{"formula": "Hf2 Se6 Ti1", "sg": "R-3", "case": "-3% biaxial strain parallel to (0001)", "xc": "r²SCAN+rVV10", "DOS within ~0.2 eV of E_F [states/eV per atom]": 0.092}
{"formula": "Ag1 Cu2 P1 S4", "sg": "Pmn21", "case": "-1.6% biaxial strain parallel to (001)", "xc": "vdW-DF-cx", "calculated electronic band gap [eV]": 1.2}